Simulation summary

- AlGaSc₆N₈ (space group P3m1, no. 156): DFT (PBEsol) effective mass of electrons 0.52 m₀
- MoW₂O₉ (space group P-3m1, no. 164), biaxially strained by +2.4% in the (11-20) plane, cell otherwise fixed: DFT (PBEsol) (remark: doubtful) effective mass of electrons 0.22 m₀